First-principles data

According to PBEsol ΔSCF on r2SCAN+rVV10 geometries, a surface Hf atom (bonded to 4 O, and to O of the adsorbate; 0.9 Å below the adsorbate-free surface's top heavy atom) beside reacted Si(OEt)4 (split into C6H15O3Si (on Hf and O) and C2H5O (on Hf)) on clean (001) face of HfO2 in the monoclinic phase (surface concentration Γ = 0.95 nm⁻²) (remark: its lab check passed, but had no case like this; the surface is metastable, as it has a lower form; other products may be lower; less sure for a transition metal in a compound) has a Hf 4f7/2 core-level shift with respect to the substrate line of 0.22 eV.